[DFT (r2SCAN)] FeB-type TiSi [Pnma, #62], (110) surface plane, 6.3 Å film: work function φ = 4.01 eV
[DFT (r2SCAN)] SrAu2Ga [P6_3/mmc, #194], (10-10) surface plane, 11.7 Å film: work function φ = 3.37 eV
[DFT (PBEsol)] Ta6CrRu [I4/mmm], (100) surface, 4.5 Å film: work function φ = 4.59 eV
[rev-vdW-DF2] Ti3Nb2Al2 [R-3m, #166], (0001) surface plane, 13.3 Å film: work function φ = 3.38 eV
[HSE03] Ti3Ag [P4/nmm, #129], (100) surface plane, 5.7 Å film (remark: doubtful: the cells may differ in a second way, such as a distortion that only some of them made, so their differences needn't come from the stated change): work function φ = 3.66 eV
[hybrid DFT (HSE06)] TaPd2 [Immm, #71], (010) surface plane, 9.6 Å film: work function φ = 4.42 eV
[TASK] Ni2Ga2Al [P-3m1], (11-20) surface, 8.0 Å film: work function φ = 4.60 eV
[SOGGA] Cs2NaTiCl6, (110) film, about 11 Å thick: work function φ = 3.78 eV